Simulation summary

1. CaZnSn in F-43m, Cd substituting for Sn, 1 in 8: PBEsol electronic density of states near the Fermi level (within about 0.4 eV) 0.243 states/eV per atom
2. CaZnIn in Pnma, neutral In vacancy, 24-atom cell: optB88-vdW electronic density of states near the Fermi level (within about 0.4 eV) 0.477 states/eV per atom
3. monoclinic Ag2Al7SrY2 in C2/m, #12, neutral Y-on-Ag antisite, 36-atom simulation cell, with respect to the elemental phases: r2SCAN E_form 1.33 eV
4. monoclinic Al2Ni3Pd6Pt5 in C2, #5: HSE06 (remark: doubtful) electronic density of states near the Fermi level (within about 0.4 eV) 0.355 states/eV per atom
5. Co, thin (0001)-oriented layer, t ≈ 10 Å, outermost Co atoms replaced with Rh: WC electronic density of states near the Fermi level (within about 0.2 eV) 1.343 states/eV per atom, spin polarisation of the electronic states near the Fermi level -17.10 %, largest single-site spin moment (m_max) 1.760 μB
6. monoclinic ordered CdS0.2Se0.4Te0.4 in Cm, #8: PBEsol directionally averaged hole effective mass (harmonic mean) 0.136 m_e, VRH shear modulus G 15.10 GPa, VRH Young's modulus 41.04 GPa, Poisson's ratio νH in the Hill approximation 0.359, isotropic aggregate VP 3.489 km s⁻¹
7. monoclinic AsBrClPSr4 in P2/m, #10: PET-OMAD-S (machine-learned potential) formation enthalpy -1.67 eV per atom
8. wurtzite-stannite Cu2S4SnZn, Ta substitutional on Sn, substituted fraction x = 1/4: PBEsol (remark: doubtful: the moment doesn't fit the electron count, so bands are partly filled on this k-mesh) total spin magnetic moment of the cell 0.598 μB, largest single-site spin moment (m_max) 0.232 μB